Calculated properties

Task: estimate the r2SCAN + SOC result for C15H18ClF2NO [C2].
Answer: hole-band spin splitting 16 meV and spin splitting ΔCB 0.00 meV

Task: estimate the r2SCAN shifted to the HSE06 gap result for Na3Ca2NbS6 [C2/m].
Answer: calculated offset of the absorption onset above the band gap 0.26 eV, absorption threshold for vertical transitions at α = 10 μm⁻¹ 2.33 eV, direct-transition absorption coefficient α(589 nm) 0.15 per μm and ideal solar cell efficiency η (thickness L = 0.5 μm, direct absorption) 16.9 %

Q: What does r²SCAN give for FePt2Zn [Pmmm]?
A: The elastic modulus c11 is 377 GPa, the elastic modulus c12 is 165 GPa, the elastic modulus c13 is 103 GPa, the elastic modulus c22 is 282 GPa, the elastic modulus c23 is 168 GPa and the elastic modulus c33 is 344 GPa.

Q: What does r2SCAN shifted to the HSE06 gap give for AgSbSe2F6 [C2/c]?
A: The n(589 nm) at 8° from c is 1.84, the principal refractive index at 589 nm (axis close to the bc-plane normal) is 1.92 and the refractive index along the b axis at 589 nm is 1.93.

Q: What does r²SCAN give for Ti2In [I4/mmm]?
A: The elastic modulus c11 is 125 GPa, the elastic modulus c12 is 112 GPa, the elastic modulus c13 is 85.9 GPa, the elastic modulus c33 is 135 GPa, the elastic modulus c44 is 103 GPa and the elastic modulus c66 is 78.1 GPa.

Q: What does r²SCAN give for Mg2HfNbN4 [P2/m]?
A: The ε″ (interband, 0.5 eV) is 1.3, the ε″ (interband, 0.75 eV) is 0.45, the ε″ (interband, 1 eV) is 0.32, the ε″ (interband, 1.25 eV) is 0.30, the ε″ (interband, 1.5 eV) is 2.0 and the ε″ (interband, 2 eV) is 0.31.

Q: What does r2SCAN+rVV10 give for Ba2AlTe4 [P21/m]?
A: The partial DOS of Ba 5d states at EF per eV and Ba atom is 0.013, the partial DOS of Al 3p states at EF per eV and Al atom is 0.014, the partial DOS of Te 5s states at EF per eV and Te atom is 0.005 and the partial DOS of Te 5p states at EF per eV and Te atom is 0.10.

Task: estimate the r²SCAN result for Mg3TiIr4 [P4/mmm].
Answer: formation energy -0.62 eV atom⁻¹